Calculated properties

Within r2SCAN+rVV10, triclinic C$_{14}$H$_{10}$BrMnN$_2$O$_3$S in P$\bar{1}$ is found to have a 4p orbital population per Br atom (occupied states) of 5.6 and an occupied Br 4p band center relative to the valence band maximum of -1.24 eV. Within r²SCAN, tetragonal MoPd$_6$Sn in P4/mmm is found to have a 5p orbital population per Sn atom (occupied states) of 2.5 and an occupied Sn 5p band centre relative to E$_F$ of -4.34 eV. hexagonal CaCu$_2$Ge in P6$_3$/mmc was studied in r²SCAN, where its 3d orbital population per Cu atom (occupied states) equals 9.8, its occupied Cu 3d band centre relative to E$_F$ equals -3.51 eV, its 4s orbital population per Ge atom (occupied states) equals 1.6, its occupied Ge 4s band centre relative to E$_F$ equals -9.27 eV, its 4p orbital population per Ge atom (occupied states) equals 3.9 and its occupied Ge 4p band centre relative to E$_F$ equals -3.26 eV. Cs2KNaSe2 in Ibam was studied in r2SCAN+rVV10, where its 5p orbital population per Cs atom (occupied states) equals 6.0, its occupied Cs 5p band center relative to the valence band maximum equals -8.37 eV, its 3p orbital population per K atom (occupied states) equals 6.0, its occupied K 3p band center relative to the valence band maximum equals -13.37 eV, its 4p orbital population per Se atom (occupied states) equals 5.4 and its occupied Se 4p band center relative to the valence band maximum equals -0.43 eV. Within r²SCAN, orthorhombic As$_2$GeNi$_5$ in Immm is found to have a 4s orbital population per As atom (occupied states) of 1.7, an occupied As 4s band centre relative to E$_F$ of -12.21 eV, a 4p orbital population per As atom (occupied states) of 3.7 and an occupied As 4p band centre relative to E$_F$ of -4.90 eV. orthorhombic Au$_3$CuGa$_2$ in Pmmn was studied in r²SCAN, where its 4p orbital population per Ga atom (occupied states) equals 2.3 and its occupied Ga 4p band centre relative to E$_F$ equals -4.30 eV. triclinic C$_{16}$H$_{12}$FIO$_3$S in P$\bar{1}$ was studied in r2SCAN+rVV10, where its 2p orbital population per C atom (occupied states) equals 2.7, its occupied C 2p band center relative to the valence band maximum equals -4.88 eV, its 1s orbital population per H atom (occupied states) equals 0.7, its occupied H 1s band center relative to the valence band maximum equals -5.43 eV, its 2p orbital population per O atom (occupied states) equals 4.5 and its occupied O 2p band center relative to the valence band maximum equals -4.14 eV. monoclinic C$_{12}$H$_8$FeMoN$_2$O$_4$ in P2$_1$/m was studied in r2SCAN+rVV10, where its 4d orbital population per Mo atom (occupied states) equals 3.5, its occupied Mo 4d band center relative to the valence band maximum equals -6.40 eV, its 2p orbital population per C atom (occupied states) equals 2.5, its occupied C 2p band center relative to the valence band maximum equals -6.52 eV, its 2p orbital population per O atom (occupied states) equals 4.8 and its occupied O 2p band center relative to the valence band maximum equals -4.87 eV. Within r²SCAN, cubic CoRhTiZn in F$\bar{4}$3m is found to have a 3d orbital population per Ti atom (occupied states) of 2.9, an occupied Ti 3d band centre relative to E$_F$ of -2.41 eV, a 3d orbital population per Co atom (occupied states) of 8.0, an occupied Co 3d band centre relative to E$_F$ of -1.75 eV, a 4d orbital population per Rh atom (occupied states) of 8.5 and an occupied Rh 4d band centre relative to E$_F$ of -3.10 eV. triclinic Cl$_8$Li$_2$PbPu in P$\bar{1}$ was studied in r2SCAN+U, where its 6s orbital population per Pb atom (occupied states) equals 2.0, its occupied Pb 6s band center relative to the valence band maximum equals -5.85 eV, its 6p orbital population per Pb atom (occupied states) equals 1.2, its 6d orbital population per Pu atom (occupied states) equals 2.2, its 5f orbital population per Pu atom (occupied states) equals 4.8 and its occupied Pu 5f band center relative to the valence band maximum equals -2.07 eV. monoclinic C$_7$H$_6$ClFO$_3$S in P2$_1$/c was studied in r2SCAN+rVV10, where its 3p orbital population per S atom (occupied states) equals 1.4, its occupied S 3p band center relative to the valence band maximum equals -6.85 eV, its 3p orbital population per Cl atom (occupied states) equals 5.0, its occupied Cl 3p band center relative to the valence band maximum equals -2.83 eV, its 2p orbital population per F atom (occupied states) equals 5.3 and its occupied F 2p band center relative to the valence band maximum equals -5.54 eV. Within r2SCAN+rVV10, monoclinic C$_{12}$H$_{10}$Cl$_2$Cu$_2$N$_2$ in P2$_1$/c is found to have a 2p orbital population per C atom (occupied states) of 2.6, an occupied C 2p band center relative to the valence band maximum of -6.16 eV, a 3p orbital population per Cl atom (occupied states) of 5.6 and an occupied Cl 3p band center relative to the valence band maximum of -4.25 eV. Within r2SCAN+rVV10, monoclinic PtSTe in C2/m is found to have a 3p orbital population per S atom (occupied states) of 4.5 and an occupied S 3p band centre relative to E$_F$ of -4.11 eV. Rb3SBr in Pnma was studied in r2SCAN+rVV10, where its 4p orbital population per Rb atom (occupied states) equals 6.0, its occupied Rb 4p band center relative to the valence band maximum equals -10.99 eV, its 3p orbital population per S atom (occupied states) equals 5.4, its occupied S 3p band center relative to the valence band maximum equals -0.26 eV, its 4p orbital population per Br atom (occupied states) equals 5.8 and its occupied Br 4p band center relative to the valence band maximum equals -3.13 eV. Within r²SCAN, monoclinic Ga$_3$N$_3$Y$_2$Zr$_4$ in C2/c is found to have a 4d orbital population per Y atom (occupied states) of 1.8, an occupied Y 4d band centre relative to E$_F$ of -2.75 eV, a 4d orbital population per Zr atom (occupied states) of 2.7, an occupied Zr 4d band centre relative to E$_F$ of -2.89 eV, a 4s orbital population per Ga atom (occupied states) of 1.1 and an occupied Ga 4s band centre relative to E$_F$ of -6.51 eV. Within r²SCAN, Ti4Mo3Zn in Pmmm is found to have a 3d orbital population per Ti atom (occupied states) of 2.9, an occupied Ti 3d band centre relative to E$_F$ of -1.48 eV, a 4d orbital population per Mo atom (occupied states) of 5.5, an occupied Mo 4d band centre relative to E$_F$ of -1.72 eV, a 3d orbital population per Zn atom (occupied states) of 9.9 and an occupied Zn 3d band centre relative to E$_F$ of -7.12 eV. hexagonal S$_2$Sn$_2$Ta in P6$_3$/mmc was studied in r2SCAN+rVV10, where its 5s orbital population per Sn atom (occupied states) equals 1.7, its occupied Sn 5s band centre relative to E$_F$ equals -6.29 eV, its 5p orbital population per Sn atom (occupied states) equals 2.2, its occupied Sn 5p band centre relative to E$_F$ equals -3.21 eV, its 5d orbital population per Ta atom (occupied states) equals 3.9 and its 3p orbital population per S atom (occupied states) equals 4.5. Within r²SCAN, tetragonal Hf$_2$Ru$_3$Y in P4/mmm is found to have a 4d orbital population per Y atom (occupied states) of 2.1, an occupied Y 4d band centre relative to E$_F$ of -2.04 eV, a 5d orbital population per Hf atom (occupied states) of 2.8, an occupied Hf 5d band centre relative to E$_F$ of -2.58 eV, a 4d orbital population per Ru atom (occupied states) of 7.4 and an occupied Ru 4d band centre relative to E$_F$ of -2.15 eV. monoclinic Ag$_2$Sn$_3$Te$_4$ in C2/m was studied in r2SCAN+rVV10, where its 4d orbital population per Ag atom (occupied states) equals 9.9, its occupied Ag 4d band center relative to the valence band maximum equals -4.53 eV, its 5s orbital population per Sn atom (occupied states) equals 1.9, its occupied Sn 5s band center relative to the valence band maximum equals -6.30 eV, its 5p orbital population per Sn atom (occupied states) equals 1.9 and its 5s orbital population per Te atom (occupied states) equals 1.8. YAgCr2O8 in I-4m2 was studied in r²SCAN, where its 2p orbital population per O atom (occupied states) equals 4.7 and its occupied O 2p band center relative to the valence band maximum equals -3.44 eV. tetragonal Pd$_4$RhSb$_3$Sr$_2$ in P$\bar{4}$m2 was studied in r²SCAN, where its 5p orbital population per Sb atom (occupied states) equals 3.7 and its occupied Sb 5p band centre relative to E$_F$ equals -3.41 eV. orthorhombic GaPdY in Pnma was studied in r²SCAN, where its 4p orbital population per Ga atom (occupied states) equals 2.4 and its occupied Ga 4p band centre relative to E$_F$ equals -2.39 eV. C20H22N2O10 in P-1 was studied in r2SCAN+rVV10, where its 2p orbital population per N atom (occupied states) equals 3.4 and its occupied N 2p band center relative to the valence band maximum equals -6.41 eV. monoclinic PSe$_2$TeY$_4$ in P2/m was studied in r2SCAN+rVV10, where its 4d orbital population per Y atom (occupied states) equals 2.1, its 3p orbital population per P atom (occupied states) equals 3.9, its occupied P 3p band centre relative to E$_F$ equals -3.54 eV, its 5s orbital population per Te atom (occupied states) equals 1.6, its occupied Te 5s band centre relative to E$_F$ equals -12.88 eV and its 5p orbital population per Te atom (occupied states) equals 4.5. Within r²SCAN, hexagonal Ga$_3$ScTi$_3$ in P6$_3$/m is found to have a 3d orbital population per Sc atom (occupied states) of 2.0, an occupied Sc 3d band centre relative to E$_F$ of -1.86 eV, a 3d orbital population per Ti atom (occupied states) of 2.9, an occupied Ti 3d band centre relative to E$_F$ of -1.37 eV, a 4s orbital population per Ga atom (occupied states) of 1.1 and an occupied Ga 4s band centre relative to E$_F$ of -6.76 eV. Within r²SCAN, AuInSn in P-1 is found to have a 5d orbital population per Au atom (occupied states) of 9.6, an occupied Au 5d band centre relative to E$_F$ of -5.28 eV, a 5s orbital population per In atom (occupied states) of 1.4, an occupied In 5s band centre relative to E$_F$ of -4.88 eV, a 5p orbital population per In atom (occupied states) of 1.9 and an occupied In 5p band centre relative to E$_F$ of -3.91 eV. Within r²SCAN, orthorhombic AlGaSc in Immm is found to have a 3d orbital population per Sc atom (occupied states) of 2.0, an occupied Sc 3d band centre relative to E$_F$ of -1.86 eV, a 4s orbital population per Ga atom (occupied states) of 1.0, an occupied Ga 4s band centre relative to E$_F$ of -7.40 eV, a 4p orbital population per Ga atom (occupied states) of 2.4 and an occupied Ga 4p band centre relative to E$_F$ of -3.42 eV. Within r²SCAN, tetragonal La$_2$Pd$_4$PtSn$_3$ in P$\bar{4}$m2 is found to have a 5d orbital population per La atom (occupied states) of 2.0, an occupied La 5d band centre relative to E$_F$ of -2.43 eV, a 4f orbital population per La atom (occupied states) of 0.2, an occupied La 4f band centre relative to E$_F$ of -1.81 eV, a 4d orbital population per Pd atom (occupied states) of 9.3 and an occupied Pd 4d band centre relative to E$_F$ of -3.29 eV. Within r²SCAN, hexagonal CuSe$_2$Ti$_6$ in P$\bar{6}$2m is found to have a 3d orbital population per Ti atom (occupied states) of 3.1, an occupied Ti 3d band centre relative to E$_F$ of -1.60 eV, a 3d orbital population per Cu atom (occupied states) of 9.5, an occupied Cu 3d band centre relative to E$_F$ of -4.13 eV, a 4p orbital population per Se atom (occupied states) of 4.5 and an occupied Se 4p band centre relative to E$_F$ of -5.93 eV. rock-salt KCl in Fm-3m was studied in r2SCAN+rVV10, where its 3p orbital population per K atom (occupied states) equals 6.0, its occupied K 3p band center relative to the valence band maximum equals -10.80 eV, its 3p orbital population per Cl atom (occupied states) equals 5.8 and its occupied Cl 3p band center relative to the valence band maximum equals -0.44 eV. Within r²SCAN, rhombohedral BaF$_6$Ru in R$\bar{3}$m is found to have a 5p orbital population per Ba atom (occupied states) of 6.0, an occupied Ba 5p band center relative to the valence band maximum of -11.51 eV, a 4d orbital population per Ru atom (occupied states) of 5.6, an occupied Ru 4d band center relative to the valence band maximum of -4.11 eV, a 2p orbital population per F atom (occupied states) of 5.6 and an occupied F 2p band center relative to the valence band maximum of -4.79 eV. Within r²SCAN, hexagonal Al$_2$Hf$_3$In$_3$ in P$\bar{6}$2m is found to have a 3p orbital population per Al atom (occupied states) of 2.2 and an occupied Al 3p band centre relative to E$_F$ of -3.44 eV.